Calculated properties

zinc on the Al sublattice at the Σ3 (112)[1-10] symmetric tilt grain boundary in NiAl with the CsCl structure, 4.98 solute atoms per nm²
functional: r2SCAN
minimum Zn–Ni separation: 2.44 Å
minimum Zn–Al separation: 2.54 Å
Zn solute Bader net charge: -0.01 e
change in grain boundary normal expansion with respect to the clean boundary: -0.03 Å